DFT results

We ran WC on AuIn (space group No. 141) (remark: doubtful) and found that its mean Fermi velocity ⟨vF⟩ is 9.795 10⁵ m/s.

When ordered In0.5Ga0.5As (space group No. 25) is calculated with PBEsol+D3(BJ) (remark: doubtful), the mean Fermi velocity ⟨vF⟩ is 10.56 10⁵ m/s.

When CaSbSn2 (space group No. 123) (-4.5% biaxial strain in the (001) plane, other dimensions held) is calculated with DFT-LDA (remark: doubtful), the mean Fermi velocity ⟨vF⟩ is 8.317 10⁵ m/s and the E(ε) − E(0) is 47.64 meV atom⁻¹.

When PtCu3 (space group Pm-3m) (at 3 GPa) is calculated with r2SCAN meta-GGA (remark: doubtful), the mean Fermi velocity ⟨vF⟩ is 5.970 10⁵ m/s.

When SrZnAg (space group P-6m2) (on the lattice of SrAuAg) is calculated with HSE06 hybrid DFT (remark: doubtful), the mean Fermi velocity ⟨vF⟩ is 6.402 10⁵ m/s.

When CeAu2In (space group Fm-3m) is calculated with WC, the mean Fermi velocity ⟨vF⟩ is 2.482 10⁵ m/s, the spin polarization ratio near the Fermi energy is 48.30 % and the maximum local spin moment is 0.507 μ_B.

When InSrZn2 (space group No. 216) is calculated with HSE06 hybrid DFT (remark: doubtful), the mean Fermi velocity ⟨vF⟩ is 10.20 10⁵ m/s.

We ran optPBE-vdW on AgHf3 (space group No. 123) (remark: doubtful) and found that its mean Fermi velocity ⟨vF⟩ is 2.579 10⁵ m/s.